[r²SCAN+U] AgVTeO5 (P21/c): atomic volume = 13.9 A^3/atom
[r²SCAN+rVV10] potassium barium iodide (KBaI3) (No. 161): atomic volume = 50.8 A^3/atom